{"compound": "Ni6W7(10-11) slab", "space_group": "R-3m, rhombohedral", "system": "8.1 Å film", "method": "r²SCAN", "surface energy [J/m2]": 3.20}
{"compound": "AuCuO2(10-10) slab", "space_group": "P63/mmc, hexagonal", "system": "10.3 Å film", "method": "r2SCAN+D4", "remark": "doubtful: it includes the strain energy of another functional's geometry", "surface energy [J/m2]": 0.96}
{"compound": "Cu2Ni7(11-20) slab", "space_group": "P-31m, trigonal", "system": "6.4 Å film", "method": "r²SCAN", "surface energy [J/m2]": 2.33}
{"compound": "D019 PtCo3(0001) slab", "system": "8.2 Å film", "method": "EAM (force field)", "surface energy [J/m2]": 2.31}